Task: estimate the HSE06 result for Cr_Al in rhombohedral perovskite LaAlO₃ (spin-polarized, total moment 1 μB at charge state +2 and 2 μB at charge state +1).
Answer: mass-weighted atomic displacement between the relaxed +2 and +1 charge states 1.61 amu^½ Å and largest atomic displacement between the +2 and +1 charge states 0.09 Å

Task: estimate the DD-r2SCAN result for bismuth on the aluminum site in α-alumina (No. 167) (net spin 0 μB at charge +2 and 1 μB at charge +1).
Answer: mass-weighted atomic displacement between the relaxed +2 and +1 charge states 2.63 amu^½ Å and largest atomic displacement between the +2 and +1 charge states 0.16 Å

Q: What does HSE06 give for interstitial O near the interfaces of the HfO₂/SiO₂ stack on Si(001) (d = 0.6 Å into Si from interface 1, upper SiO₂/Si(001) face, 2-fold Si coordination for q = 0, 2-fold for q = -2) (remark: one site in one model; one charge is only metastable; its rebonding leaves an atom further out short of a bond; not converged with the cell's size; its depth differs with its charge; this method missed its lab check)?
A: The ΔQ between the relaxed geometries of charge states -1 and -2 is 2.5 amu^½ Å.

Task: estimate the HISS result for Ru_Ti in tetragonal SrTiO₃ (spin-polarized, total moment 3 μB at charge state +1 and 2 μB at charge state 0) (remark: depends on the cell's size; may include a distortion of the host itself).
Answer: mass-weighted atomic displacement between the relaxed +1 and 0 charge states 1.43 amu^½ Å and largest atomic displacement between the +1 and 0 charge states 0.10 Å

Task: estimate the HISS result for Pt_Si in 3C-SiC (spin-polarized, total moment 2 μB at charge state 0 and 3 μB at charge state -1) (remark: the spin is unsure).
Answer: mass-weighted atomic displacement between the relaxed 0 and -1 charge states 0.77 amu^½ Å and largest atomic displacement between the 0 and -1 charge states 0.06 Å

Q: What does HISS give for the C_Si–V_N center in β-Si₃N₄ (3-coordinate N site, mean N–Si bond length 1.73 Å, spin-only moments 1 μB (charge 0) and 0 μB (charge -1), charge -1 in a higher-lying local minimum)?
A: The mass-weighted atomic displacement between the relaxed 0 and -1 charge states is 1.73 amu^½ Å and the largest atomic displacement between the 0 and -1 charge states is 0.32 Å.

Task: estimate the HISS result for the Sn_In–Zn_Ga center in InGaZnO₄ (#10) (cation-ordered model, 6-fold O-coordinated In site, mean neighbour distance 2.19 Å, spin moment 1 μB at charge +1 and 0 μB at charge 0).
Answer: mass-weighted atomic displacement between the relaxed +1 and 0 charge states 3.00 amu^½ Å and largest atomic displacement between the +1 and 0 charge states 0.17 Å

Q: What does DD-r2SCAN give for C_O in monoclinic ZrO₂ (oxygen site having 3 zirconium neighbours, mean distance 2.09 Å, excess of spin-up over spin-down worth 0 μB at charge +4 and 1 μB at charge +3) (remark: it has rearranged away from the named sites)?
A: The mass-weighted atomic displacement between the relaxed +4 and +3 charge states is 2.30 amu^½ Å and the largest atomic displacement between the +4 and +3 charge states is 0.20 Å.

Q: What does DD-r2SCAN give for the Ca_Ga–S_N center in wurtzite GaN (spin-polarized, total moment 1 μB at charge state +1 and 0 μB at charge state 0)?
A: The mass-weighted atomic displacement between the relaxed +1 and 0 charge states is 1.94 amu^½ Å and the largest atomic displacement between the +1 and 0 charge states is 0.13 Å.

Task: estimate the HISS result for In on Hf's site in HfO2 (Pca21) (net spin 1 μB at charge 0 and 0 μB at charge -1) (remark: the same atoms are lower as another defect).
Answer: mass-weighted atomic displacement between the relaxed 0 and -1 charge states 3.56 amu^½ Å and largest atomic displacement between the 0 and -1 charge states 0.17 Å

Q: What does DD-r2SCAN give for Ti_La in hexagonal La₂O₃ (spin magnetic moments of 1 and 0 μB in charge states 0 and -1, respectively, metastable in charge state -1) (remark: a lower electronic state was found)?
A: The mass-weighted atomic displacement between the relaxed 0 and -1 charge states is 2.86 amu^½ Å and the largest atomic displacement between the 0 and -1 charge states is 0.15 Å.

Q: What does HISS give for the Zn_Si–Zn_Si center in diamond cubic Si (spin-polarized, total moment 2 μB at charge state 0 and 1 μB at charge state -1) (remark: the spin is unsure)?
A: The mass-weighted atomic displacement between the relaxed 0 and -1 charge states is 1.15 amu^½ Å and the largest atomic displacement between the 0 and -1 charge states is 0.06 Å.

Task: estimate the HISS result for Tc on Al's site in wurtzite AlN (P63mc) (net spin 2 μB at charge +2 and 1 μB at charge +1).
Answer: mass-weighted atomic displacement between the relaxed +2 and +1 charge states 1.50 amu^½ Å and largest atomic displacement between the +2 and +1 charge states 0.12 Å

Task: estimate the HSE06 result for interstitial O near the interface of SiO2 on Si0.5Ge0.5(001) strained to Si (0.3 Å into the amorphous SiO2 from interface 1, bonded to 2 Si at charge 0, bonded to 2 Si at charge -2) (remark: one site in one model; a metastable level; its rebonding leaves an atom further out short of a bond; this method missed its lab check).
Answer: ΔQ between the relaxed geometries of charge states -1 and -2 3.1 amu^½ Å

Q: What does HSE06 give for a regular O atom (as a self-trapping site) near the interface of amorphous HfO2 on amorphous In3GaZn2O8 (1.3 Å into the amorphous In3GaZn2O8 from interface 1, at a site bonded to 1 Hf + 2 In) (remark: one site in one model; the glass itself may hold the carrier; this method missed its lab check; includes rebonding)?
A: The ΔQ between the relaxed geometries of charge states +2 and 0 is 8.9 amu^½ Å.

Q: What does DD-r2SCAN give for the B_C–Hᵢ center in cubic diamond (C) (spin-polarized, total moment 1 μB at charge state -1 and 0 μB at charge state -2) (remark: the pair isn't bound at some charges)?
A: The mass-weighted atomic displacement between the relaxed -1 and -2 charge states is 0.32 amu^½ Å and the largest atomic displacement between the -1 and -2 charge states is 0.07 Å.

Q: What does HSE06 give for interstitial O atom in the vicinity of the a-HfO₂/a-In₂O₃ interface (1.1 Å into the amorphous In2O3 from interface 2, bonded to 2 In + 1 O at charge +2, bonded to 1 Hf + 3 In at charge -2) (remark: one site in one model; one charge is only metastable; the glass itself may hold the carrier; includes a wider rearrangement of the stack; the defect moves or rebonds away from this site; not converged with the cell's size; this method missed its lab check; includes rebonding)?
A: The ΔQ between the relaxed geometries of charge states 0 and -1 is 11.0 amu^½ Å.

Q: What does HISS give for the S_Ge–Sn_Ge center in diamond-cubic Ge (spin-polarized, total moment 0 μB at charge state +2 and 1 μB at charge state +1)?
A: The mass-weighted atomic displacement between the relaxed +2 and +1 charge states is 1.20 amu^½ Å and the largest atomic displacement between the +2 and +1 charge states is 0.05 Å.

Task: estimate the HSE06 result for an O vacancy in the interfacial region of orthorhombic HfO₂(100) on amorphous SiO₂ (4.5 Å on the HfO₂ (orthorhombic) side of interface 1, site bonded to 3 hafnium atoms) (remark: one site in one model; this method missed its lab check; includes rebonding).
Answer: ΔQ between the relaxed geometries of charge states 0 and -2 10.3 amu^½ Å

Task: estimate the HISS result for a vacancy of Sn in rutile SnO2 (P42/mnm) (net spin 2 μB at charge -2 and 1 μB at charge -3) (remark: one charge is never the lowest (negative U)).
Answer: mass-weighted atomic displacement between the relaxed -2 and -3 charge states 3.05 amu^½ Å and largest atomic displacement between the -2 and -3 charge states 0.18 Å

Task: estimate the HSE06 result for interstitial H near the Ge(001)/Al₂O₃ interface (2.2 Å into the amorphous Al2O3 from interface 2, the lower (001) face of Ge against Al2O3, bonded to 1 O at charge +1, bonded to 1 O at charge -1) (remark: one site in one model; a metastable level; the H stays a proton, with its electrons on the stack's own atoms; this method missed its lab check; includes rebonding).
Answer: ΔQ between the relaxed geometries of charge states 0 and -1 12.3 amu^½ Å

Task: estimate the HISS result for As_O in wurtzite ZnO (spin-polarized, total moment 1 μB at charge state 0 and 0 μB at charge state -1).
Answer: mass-weighted atomic displacement between the relaxed 0 and -1 charge states 2.21 amu^½ Å and largest atomic displacement between the 0 and -1 charge states 0.12 Å

Q: What does HISS give for Ti_Zn in cubic ZnSe (spin-polarized, total moment 0 μB at charge state +2 and 1 μB at charge state +1)?
A: The mass-weighted atomic displacement between the relaxed +2 and +1 charge states is 2.55 amu^½ Å and the largest atomic displacement between the +2 and +1 charge states is 0.10 Å.

Q: What does HISS give for the N_O–Hᵢ center in β-Ga₂O₃ (#12) (3-coordinate O site, mean O–Ga bond length 1.91 Å, spin-only moments 1 μB (charge +3) and 0 μB (charge +2), charge +2 in a higher-lying local minimum) (remark: the pair isn't bound at some charges)?
A: The mass-weighted atomic displacement between the relaxed +3 and +2 charge states is 4.38 amu^½ Å and the largest atomic displacement between the +3 and +2 charge states is 0.43 Å.

Task: estimate the HSE06 result for interstitial O near the Si(001)/HfO₂ interface (0.9 Å inside the Si at interface 2, the lower (001) face against HfO₂, bonds to 2 Si in the 0 charge state and to 2 Si in the -2 charge state) (remark: one site in one model; one charge is only metastable; its rebonding leaves an atom further out short of a bond; this method missed its lab check; includes rebonding).
Answer: ΔQ between the relaxed geometries of charge states 0 and -1 10.9 amu^½ Å

Task: estimate the HSE06 result for an O vacancy near the interface of Al2O3 on Ga-terminated GaAs(001) (4.7 Å into the amorphous Al2O3 from interface 2, the lower cation-terminated (001) face of GaAs against Al2O3, at a site bonded to 4 Al) (remark: one site in one model; includes a wider rearrangement of the stack; not converged with the cell's size; a lower structure may be missing; this method missed its lab check; includes rebonding).
Answer: ΔQ between the relaxed geometries of charge states +2 and 0 19.0 amu^½ Å

Q: What does HSE06 give for Ni on B's site in BN (F-43m) (net spin 2 μB at charge +1 and 3 μB at charge 0)?
A: The mass-weighted atomic displacement between the relaxed +1 and 0 charge states is 0.51 amu^½ Å and the largest atomic displacement between the +1 and 0 charge states is 0.05 Å.

Q: What does r2SCAN give for the S_O–Liᵢ center in alpha-quartz SiO₂ (spin-polarized, total moment 1 μB at charge state 0 and 0 μB at charge state -1) (remark: one charge is never the lowest (negative U))?
A: The mass-weighted atomic displacement between the relaxed 0 and -1 charge states is 5.61 amu^½ Å and the largest atomic displacement between the 0 and -1 charge states is 0.44 Å.

Task: estimate the HSE06 result for interstitial In atom in the vicinity of the a-Al₂O₃/a-InGaZn₄O₇ interface (4.5 Å into the amorphous Al2O3 from interface 2, bonded to 6 O at charge +3, bonded to 1 Al + 1 O at charge +1) (remark: one site in one model; one charge is only metastable; this method missed its lab check; includes rebonding).
Answer: ΔQ between the relaxed geometries of charge states +3 and +1 11.0 amu^½ Å

Q: What does HSE06 give for interstitial oxygen near the interfaces of SiO₂ with the two polar faces of 4H-SiC (model 3) (0.3 Å into the 4H-SiC from interface 1, the Si face, (0001), of 4H-SiC against SiO2, bonded to 2 Si at charge 0, bonded to 2 Si at charge -2) (remark: one site in one model; the defect moves or rebonds away from this site; its depth differs with its charge; this method missed its lab check; includes rebonding)?
A: The ΔQ between the relaxed geometries of charge states 0 and -2 is 18.7 amu^½ Å.

Q: What does HISS give for Os_Ge in rutile GeO₂ (spin-polarized, total moment 2 μB at charge state 0 and 1 μB at charge state -1)?
A: The mass-weighted atomic displacement between the relaxed 0 and -1 charge states is 0.81 amu^½ Å and the largest atomic displacement between the 0 and -1 charge states is 0.05 Å.

Q: What does r2SCAN give for Pb on Zn's site in zinc-blende ZnS (F-43m) (net spin 0 μB at charge +2 and 1 μB at charge +1)?
A: The mass-weighted atomic displacement between the relaxed +2 and +1 charge states is 1.91 amu^½ Å and the largest atomic displacement between the +2 and +1 charge states is 0.12 Å.